Formula; Case; Method; Remark; Unrelaxed removal energy of neutral HfF4 (all atoms fixed) [eV]
monoclinic HfO2(-111), initially bare, with O replaced by 2 F at 5.3 per nm²; recoil ejection of HfF4 from the surface, kick along the outward normal to the group HfF4 as a whole with ligands that it shared with its neighbours, which has 3 Hf-O, 1 Hf-F and 4 F-Hf bonds to the surface and whose Hf lies 1.86 Å below the highest atom, 1.31 nm² cell at 0 K; r2SCAN+rVV10 on r2SCAN geometries; not checked against measurements; 16.57